Computed values

## alpha-Rh2O3, +1.5% biaxial strain in the (10-10) plane
MACE-MPA-0+D3(BJ) (machine-learned potential) results
strain energy: 4.331 meV per atom
avg. in-plane stress (+ = tension): 4.254 GPa

## orthorhombic tridymite (SiO2) in C2221, +1.5% uniaxial strain along [100]
non-SCC DFTB (tight binding) results
strain energy: 0.437 meV per atom
σ (uniaxial, tension positive): 0.663 GPa

## rhombohedral Ba2BiTaO6, +2.4% biaxial strain in the (10-10) plane
PET-OMAD-S+D3(BJ) (machine-learned potential) results
remark: doubtful: the cells may differ in a second way, such as a distortion that only some of them made, so their differences needn't come from the stated change
strain energy: 5.190 meV per atom
avg. in-plane stress (+ = tension): 3.519 GPa

## SnSiO4 in Cmmm, +4.5% shear strain between [100] and [010]
PET-OMat-S (machine-learned potential) results
strain energy: 4.317 meV per atom
shearing stress: 3.179 GPa